We ran HSE06 on a zinc substitutional on aluminum neighboring an yttrium substitutional on aluminum in wurtzite aluminum nitride (charge +1, spin 1, about C1 symmetry, nucleus: N with 3 Al at 1.91 Å and 1 Zn at 2.19 Å, 3.31 Å from the atom with the most spin) and found that its N<sub>p</sub>↑ − N<sub>p</sub>↓ in the atom's PAW sphere is 0.390 electrons.
When interstitial hydrogen neighboring a calcium substitutional on aluminum in sapphire (alumina) (charge -1, spin 1/2, about C1 symmetry, nucleus: O with 3 Al at 1.81 to 1.93 Å, 1 H at 1.98 Å and 1 Ca at 2.08 Å, 1.98 Å from the atom with the most spin) is calculated with HSE06 (remark: this charge is never the stable one), the N<sub>p</sub>↑ − N<sub>p</sub>↓ in the atom's PAW sphere is 0.043 electrons.